ordered Hf₀.₅Zr₀.₅NbO₄ [I4̄2m, tetragonal] | RPBE | enthalpy of formation: -2.75 eV per atom
HfZr5N6 [P-6m2] | optB88-vdW | enthalpy of formation: -1.95 eV per atom
Pb3CdSn2Se6 [Cmmm] | DFT (r2SCAN) (remark: doubtful: it includes the strain energy of another functional's geometry) | enthalpy of formation: -0.58 eV per atom
Ga₂AsI [Cm, monoclinic] | PET-MAD-S 1.6 (machine-learned potential) (remark: doubtful: it includes the strain energy of another functional's geometry) | enthalpy of formation: -0.23 eV per atom
H₄Pb₂CuO₄BrCl [P4mm, tetragonal] | SevenNet-0 (machine-learned potential) | enthalpy of formation: -1.04 eV per atom
Sc₂MnS₃ [Immm, orthorhombic] | revPBE (remark: not the ground state; doubtful: it includes the strain energy of another functional's geometry) | enthalpy of formation: -1.34 eV per atom
MnFe [P4/mmm, tetragonal] | WC (remark: doubtful: it includes the strain energy of another functional's geometry) | enthalpy of formation: 0.05 eV per atom
BiSb3Se6 [Cm], sheet, 1 layer | MACE-MPA-0+D3(BJ) (machine-learned potential) | enthalpy of formation: -0.28 eV per atom
Ca₃GaAl₂Sb [Imm2, orthorhombic] | r²SCAN+D3(BJ)-ATM (remark: doubtful: it includes the strain energy of another functional's geometry) | enthalpy of formation: -0.57 eV per atom
Ga₄PN₃ [P4̄3m, cubic] | DFT-PBE (remark: doubtful: it includes the strain energy of another functional's geometry) | enthalpy of formation: -0.18 eV per atom
Sc₃InGa₂N₆ [C2/m, monoclinic] | DFT-PBE | enthalpy of formation: -0.83 eV per atom
Ge2SeS, sheet | DFT (r2SCAN) (remark: doubtful: it includes the strain energy of another functional's geometry) | enthalpy of formation: -0.12 eV per atom
ordered In₀.₈Al₀.₂P₀.₈Sb₀.₂ [I4̄, tetragonal] | DFT-PBEsol | enthalpy of formation: -0.23 eV per atom
ordered Cd₀.₂Mg₀.₁Zn₀.₇Te [Pm, monoclinic] | DFT-PBEsol | enthalpy of formation: -0.42 eV per atom
CsYCdTe₂Se [Cmcm, orthorhombic] | PET-OMat-S+D3(BJ) (machine-learned potential) | enthalpy of formation: -1.18 eV per atom
Ta2NbVSe16 [I422] | SevenNet-l3i5 (machine-learned potential) | enthalpy of formation: -0.47 eV per atom